Calculated properties

Compound	Space group	Method	Remark	Highest zone-center phonon [cm-1]
InBiO₄	No. 65	GGA-PBEsol	without LO-TO splitting	653
PdNiAuIn₂	No. 156	MACE-MPA-0 (machine-learned potential)	without LO-TO splitting	196
PtIn₄	No. 125	PET-OMat-S (machine-learned potential)	without LO-TO splitting	139
BaAu₂Sn	No. 166	MACE-MPA-0 (machine-learned potential)	without LO-TO splitting	114
ordered Cd₀.₂₅Zn₀.₇₅S₀.₇₅Te₀.₂₅	No. 8	Stillinger-Weber (force field)	without LO-TO splitting	436
Ca₂Ti₂SnO₈	No. 12	SevenNet-0 (machine-learned potential)	without LO-TO splitting	642
AcCuF₆	No. 166	SevenNet-0 (machine-learned potential)	without LO-TO splitting	470
BaSrPt	No. 216	SevenNet-l3i5+D3(BJ) (machine-learned potential)	without LO-TO splitting	116
Y₆BS₅	No. 12	GGA-PBEsol	without LO-TO splitting	454
HfMo₂N₃	No. 182	GGA-PBEsol	without LO-TO splitting	591
MnCo₄	No. 87	MEAM (force field)	without LO-TO splitting	247
PdAuAg₄	No. 12	PET-OMat-S (machine-learned potential)	without LO-TO splitting	165
MgIn3Sn2	Cmmm	SevenNet-l3i5 (machine-learned potential)	doubtful: it relaxed to a cell whose proportions differ from the given one's by over 8%; without LO-TO splitting	119
Ti2ZrMoC4	R3m	PET-OMAD-S (machine-learned potential)	without LO-TO splitting	694
LaY₅Sb₆	No. 12	PET-MAD-S 1.6 (machine-learned potential)	without LO-TO splitting	161
Ta₃TiC₃Si	No. 8	PET-OMat-S (machine-learned potential)	without LO-TO splitting	713
Au3Al2	Pnma	PET-OMat-S (machine-learned potential)	without LO-TO splitting	310
W₂Mo₅	No. 139	PET-MAD-S 1.6 (machine-learned potential)	without LO-TO splitting	236
MgLaAu₄Zn₂	No. 166	GGA-PBEsol	without LO-TO splitting	291
Ta₃W₄Cr	No. 123	GGA-PBEsol	without LO-TO splitting	311
CaPtAl2	R3m	PET-MAD-S 1.6 (machine-learned potential)	without LO-TO splitting	358
Mn₃Fe₂Co₂	No. 166	MEAM (force field)	without LO-TO splitting	252
Nb₅Co	No. 65	MACE-MPA-0 (machine-learned potential)	without LO-TO splitting	226
BaPdGeSi₂	No. 107	MACE-MPA-0 (machine-learned potential)	without LO-TO splitting	279
ZrGe3	Cmcm	PBEsol+D3(BJ)	without LO-TO splitting	279
Zr₂WVC₄	No. 160	GGA-PBEsol	without LO-TO splitting	675
Sc₃Ir₂Ni	No. 123	GGA-PBEsol	without LO-TO splitting	329
Ta₂RuN₃	No. 189	PET-OMAD-S (machine-learned potential)	without LO-TO splitting	738
MgSc₅Ni₄	No. 123	MACE-MPA-0 (machine-learned potential)	without LO-TO splitting	241
Ag₂Te₂S	No. 12	PET-OMAD-S (machine-learned potential)	without LO-TO splitting	286
Sr₃Ca₄	No. 139	WC	without LO-TO splitting	158
Sc2Pt2Ga	Immm	MACE-MPA-0 (machine-learned potential)	without LO-TO splitting	237